DFT results

r2SCAN+rVV10 predicts that the band of the rock of CH2 bonded to C and N (mixed with the rock of CH2 bonded to two C; the highest in wavenumber of 4 such; one mode per cell) at the reacting site after the step O-H* + SiMe3(NC4H8) → O-SiMe2(NC4H8)* + CH4 on (101) surface of α-cristobalite SiO₂ with 4.9 Q³ silanols/nm² (A_cell = 1.6 nm²) (remark: the product may have lower forms) has a proportion of the band due to the named motion of 45 %.